Crystal & Space group & Case & Method & Enthalpy of formation [eV per atom] \\
\hline
AlCuSiSe$_4$ & I222 & - & HSE06+D3 & -0.5 \\
ReCe$_2$N$_3$ & Immm & - & r2SCAN+rVV10 & -1.4 \\
NiZnSb & F-43m & - & DFT (PBE) & -0.2 \\
MoAuS$_2$ & P$\bar{6}$m2 & - & DFT (PBE) & -0.5 \\
SnRbCl$_3$ & R3c & - & r2SCAN+rVV10 & -1.7 \\
NiLuF$_7$ & P2$_1$ & no spin & r2SCAN+U & -2.8 \\
Hf$_2$PbBaO$_6$ & R3 & - & DFT (r2SCAN) & -3.2 \\
Ti3NiCu2 & P4/mmm & - & DFT (r2SCAN) & -0.2 \\
CsKZrO3 & C2/m & - & r2SCAN+rVV10 & -2.7 \\
Y2Co & I4/mcm & - & DFT (r2SCAN) & 0.0 \\
EuPb2As2 & P-3m1 & - & r2SCAN+rVV10 & -0.7 \\
BiTlCl$_6$ & C2 & - & vdW-DF3-opt2 & -1.0 \\